DFT results

* the reaction CHCCHCCCHCHO* → CHCCHCCCHCO* + H* on Ru(10-11): rev-vdW-DF2 (remark: this method missed its lab check) intrinsic activation energy of the surface step, from the adsorbed reactant 0.10 eV, apparent activation barrier, referenced to the gas-phase reactant -7.58 eV